First-principles data

aqueous-phase reaction of HCl with GeH2(GeH3)–OH (germanium cluster model) that breaks the Ge–O bond, 3 more waters included explicitly, 1 mol dm⁻³ etchant with its components already associated, proceeds associatively; LC-ωPBE-D3(BJ)/SMD//B3LYP-D4 (remark: this method missed its lab check); complexation free energy at 25 °C (reactant complex minus separated reactants) 9.7 kJ mol⁻¹; relative Gibbs free energy of TS1 (Ge-Cl bond forming and 2 H transfers, 25 °C, separated reactants set to zero) 23.4 kJ mol⁻¹; relative Gibbs energy of the intermediate adduct (25 °C, separated reactants taken as zero) -3.9 kJ mol⁻¹; ΔG of the product complex vs. separated reactants (25 °C) -3.3 kJ mol⁻¹
unsupported 3-cation-layer Hf0.5Zr0.5O2 (201) slab cleaved from the antipolar Pbca phase, 10.0 x 5.2 x 5.1 Å reference cell for hkl, interleaved Hf and Zr planes, uncovered surfaces; HSE06 on r2SCAN+rVV10 geometries (remark: not checked against measurements; the film left that phase as it relaxed, and what it became depends on the search); slab energy in excess of the bulk crystal divided by the total area of both surfaces 1.324 J/m^2; ΔE_tot w.r.t. the bulk P21/c phase 1083.3 meV per cation; vacuum-level difference ΔE_vac between the two sides (absolute value) 0.03 eV
TaC (Fm-3m, No. 225), chlorine hopping between interstitial positions, stable configuration: substitutional Cl on the C sublattice plus the ejected C atom; PBEsol on rescaled r2SCAN geometries (remark: not checked against measurements; the small cell strains the interstitial, raising its energy; the small cell strains the saddle, raising its energy; a lower path may have been missed); activation barrier for 3D migration neglecting zero-point vibrational energy 3.25 eV; activation energy for three-dimensional migration including r2SCAN zero-point energy 3.25 eV
aqueous [Ce(HSO4)(H2O)7]²⁺, square antiprismatic, doublet, ligand bound by 1 sulfuryl O, protonated at sulfuryl O; ligand, in any protonation state: sulfate; B3LYP-D4/C-PCM with 12 explicit outer waters; mean bond length from Ce to the ligand's sulfuryl O 2.579 Å; ⟨r(Ce–OH2)⟩ 2.578 angstrom; count of donated hydrogen bonds to outer-sphere water 13; H-bond count with outer waters (solute as acceptor) 4
reaction cyclo[CH(Si)CHCHCHCH]* → (Cp)* + Si* on Si-terminated NbSi2(10-12); r2SCAN+rVV10//rev-vdW-DF2 (remark: the same calculation in rev-vdW-DF2 missed its lab check; the barrier may be too low, as DFT didn't follow the whole path); transition-state energy relative to the adsorbed reactant 1.13 eV
InGaZnO4 (amorphous), O atom (bonded to 1 In and 2 Ga; 3.62 Å from the defect) at interstitial H (charge -1; as a hydroxyl; nearest metals Zn at 2.3 Å, Zn at 2.5 Å, Ga at 2.6 Å, Zn at 2.6 Å and Ga at 2.7 Å); DFT (r2SCAN) (remark: such values missed their lab check; a learned potential made the glass; metals trap two of the electrons, and in HSE06 such forms are almost never as stable as charge +1); C_Q(¹⁷O) 5.85 MHz; quadrupolar asymmetry parameter ηQ 0.06
C54 TiSi2(001)/TiSi2(001) interface with 6.8 C atoms/nm², bottom-to-top sequence, in-plane close-packed directions aligned, indexed with a < b < c; DFT (r2SCAN) (remark: an idealized interface; a lower structure may exist); Bader charge of interlayer C, averaged over atoms -2.64 e; shortest C–Si interatomic distance 1.81 angstrom; shortest C–Ti interatomic distance 2.11 angstrom
P4mm PbTiO3(001) ferroelectric capacitor with SrO-terminated SrRuO3(001) top and bottom electrodes in short circuit, 17 cation planes thick, ending in TiO2, cubic perovskite SrRuO3 strained to fit the film, abrupt single-domain model, with Zr in place of all the outermost cations at its top interface, polarized toward the top interface, at the interface that the polarization points away from; r2SCAN+rVV10 (remark: not checked against measurements); areal density of Ti(film)–Sr(electrode) contacts 26.6 per nm²; minimum distance between Ti in the film and Sr in the electrode 3.36 angstrom; avg. contact length, film Ti to electrode Sr 3.36 angstrom; areal density of Pb(film)–Sr(electrode) contacts 6.6 per nm²; minimum distance between Pb in the film and Sr in the electrode 4.04 angstrom; avg. contact length, film Pb to electrode Sr 4.04 angstrom
breaking of the Si-N bond by F⁻(aq) in silicon nitride modeled as the cluster Si(NHSiH3)3-NH2, 3 additional explicit water molecules, 1 M etchant, associative mechanism; LC-ωPBE-D3(BJ)/SMD//B3LYP-D4 (remark: this method missed its lab check; in ωB97M-V/SMD it lies below a neighboring minimum, so is no barrier from that side); ΔG of TS2 vs. separated reactants (H transfer, 25 °C) 46.2 kJ mol⁻¹
SiO2 (P3121, No. 152), α-quartz polymorph, unconfined uniaxial compression parallel to [0001]; DFT-PBEsol (remark: past the first instability in r2SCAN); true compressive stress at 14% compression 12.9 GPa; true compressive stress at 16% compression 14.0 GPa; true compressive stress at 18% compression 14.5 GPa; true compressive stress at 20% compression 14.7 GPa; true compressive stress at 22% compression 14.6 GPa; true compressive stress at 24% compression 14.4 GPa
CH-covered Hf/N-terminated HfN(100), simulation cell of 1.03 nm² in the surface plane; rev-vdW-DF2 (remark: the program warned about an electronic state); eΦ at an adsorbate coverage of 8.8 per nm² 3.70 eV; average net Bader charge on each adsorbate at 8.8 nm^-2 -0.55 e; eΦ at an adsorbate coverage of 9.7 per nm² 3.74 eV; average net Bader charge on each adsorbate at 9.7 nm^-2 -0.51 e
perovskite BaTiO3 supercell of 8 formula units with 1 Ti replaced by Ca and 1 O removed, lowest-energy configuration found, zero stress, space group P1, pseudocubic axes with a ≤ b ≤ c; PBEsol on r2SCAN+rVV10 geometries (remark: not checked against measurements; a lower form of the perovskite cell exists; functionals give different space groups); mean Born dynamical charge of calcium in the a direction 2.73 e; average Born effective charge of Ca along the b axis 3.21 e; site-averaged BEC of Ca along c 3.25 e; mean Born dynamical charge of oxygen in the a direction -2.94 e; average Born effective charge of O along the b axis -2.62 e; site-averaged BEC of O along c -2.66 e
RhF adsorbed on Rh(111) precovered with 15.9 Si per nm², 1.01 nm² cell; rev-vdW-DF2 (remark: this method missed its lab check on clean surfaces); ΔEf (vs. Rh(s), HF(g), H2(g)) -0.52 eV; change in adsorption energy relative to the clean surface (positive = weaker binding) -1.55 eV
PhEt adsorbed on Mo(111), PhEt: ethylbenzene; detailed balance with unit sticking on rev-vdW-DF2 (remark: this method missed its lab check on binding energies); desorption rate constant at 200 °C, log10(k/s⁻¹) -4.0; desorption rate constant at 300 °C, log10(k/s⁻¹) -0.1; desorption rate constant at 400 °C, log10(k/s⁻¹) 2.6
clean Ru(0001), reaction HfCp(OMe)3 → Hf(C5H5)(OMe)2* + OMe* (HfCp(OMe)3 = (cyclopentadienyl)trimethoxohafnium) at a full inhibitor layer of acetic acid (bound by AcOH → C2H3O2* + ½ H2; 7.6 per nm²), 1.57 nm² supercell, gas pressure 10 Pa; transition-state theory on optB88-vdW//r2SCAN+rVV10 (remark: not checked against measurements; from a constrained structure, not a true saddle; the inhibitors move aside, over an unknown barrier; with estimated vibrations); Arrhenius Ea of the reaction from the adsorbed state at 250 °C 4.32 eV; log10 of the rate constant from the adsorbed state in s⁻¹ at 250 °C -32.6; log10 of the reactive sticking coefficient at 250 °C -45.4
SiI3OC(CH3)(CHC(CH3)(O)) adsorbed on Si-terminated CoSi2(111); RPBE//rev-vdW-DF2 (remark: the same calculation in rev-vdW-DF2 missed its lab check; a lower, chelated state may have been missed); adsorption energy (negative values indicate binding) 0.63 eV; formation energy with respect to gaseous CH4, H2O, SiH4, HI and H2 5.07 eV
amorphous phase of In-Ga-Zn-O with 2:2:1 cation stoichiometry, O atom (bonded to 1 In, 1 Ga and 1 Zn; 2.95 Å from the defect) at interstitial H (charge -1; as a hydroxyl; nearest metals Zn at 2.2 Å, In at 2.5 Å, In at 2.6 Å, Ga at 2.7 Å and Zn at 2.7 Å); LAK on r2SCAN geometries (remark: such values missed their lab check; a learned potential made the glass; metals trap two of the electrons, and in HSE06 such forms are almost never as stable as charge +1; includes a lasting rearrangement of the glass); C_Q(¹⁷O) 3.98 MHz
AlAs (F-43m), perfect screw dislocation, Burgers vector 1/2⟨110⟩, line along ⟨110⟩, core structure: glide set, reconstructed with a double period, dipole array with cores 20 Å apart; HSE06 on r2SCAN geometries (remark: not checked against measurements); line energy of the dislocation, sum of core energy and elastic strain energy 0.826 eV/Å
an extra Ru atom in amorphous sp²-bonded BN, charge +1, mean over cells; HSE06 on r2SCAN geometries (remark: not checked against measurements; the glass is a bond-switching model; an electronic state is unsure; a saddle is unconfirmed); migration energy barrier to a distance of 10 Å, referenced to the lowest site 2.07 eV
Y-substituted wurtzite Al0.83Sc0.17N (8.33% cation-site substitution), σ = 0, single SQS configuration, Al36Sc8Y4N48; r2SCAN+rVV10; CN_eff(Al) 4.0; average bond length lav of Al 1.908 angstrom; CN_eff(Y) 4.1; average bond length lav of Y 2.195 angstrom; CN_eff(Sc) 3.9; average bond length lav of Sc 2.075 angstrom
zinc-blende GaP, F_{P} defect, neutral charge state, relaxed off-site F, interstitial-vacancy-like configuration; DFT-PBEsol (remark: rough, as an atom is too loosely held to be harmonic); F self-force constant along the softest principal axis 1.2 eV/Å²; intermediate principal on-site spring constant k_mid of fluorine 2.5 eV/Å²; on-site spring constant k_max of fluorine in the direction of greatest stiffness 7.5 eV/Å²
diamond cubic Si, B_{Si}–Cr_{i} complex, charge +1, spin 2, about Cs symmetry, nucleus: B with 4 Si at 2.09 to 2.19 Å and 1 Cr at 2.23 Å, part of the defect, 2.23 Å from the atom with the most spin; DD-PBE0 on HSE06 geometries; ¹¹B isotropic HFCC -7.40 MHz; dipolar hyperfine coupling T of ¹¹B (A∥ = a_iso + 2T) -1.39 MHz; ¹¹B quadrupolar coupling constant CQ -0.86 MHz; Voronoi spin population of the atom 0.020 electrons
the reaction CH2N* → HCN* + H* on Si-terminated NiSi2(111); r2SCAN+rVV10//rev-vdW-DF2 (remark: not checked against measurements); ΔrE for separately adsorbed species 0.54 eV
Sc dopant on the Hf site at the 180° (010) domain wall in orthorhombic Pca2_1 HfO2, Pbca-type wall (tetragonal X2⁻ mode changes sign, polar layers in register), net charge -1, defect at fractional position (0, 0, 0) of the nonpolar parent, wall area 53 Å² per defect, wall migration by the shift-across path (O crosses the cation plane); PBEsol on r2SCAN+rVV10 geometries (remark: not checked against measurements); energy barrier for moving the defect-free domain wall over the same wall area 0.806 eV